Simulation summary

Calculations on an atomically thin sheet of ScLuS2Br2 (Pmm2) (2-layer-thick film) with r2SCAN+D3(BJ) yield a mean electron effective mass of 1.16 electron masses.

Calculations on ZrMgK2Se3S (Pm) with PET-MAD-S 1.6 (machine-learned potential) yield a bulk modulus of 44 GPa.

Calculations on Cs2Po5 (001) (C2/m) (t_film = 10.6 Å) with DFT-HSE06 yield a computed smallest direct gap of 0.725 eV.

With DFT-HSE06, we obtain for PtNi (P2/m) a computed band gap of 0.00 eV. Experimentally, Pt0.5Ni0.5 (alloy, disordered fcc, Fm-3m) has a band gap of 0 eV (a metal, no gap).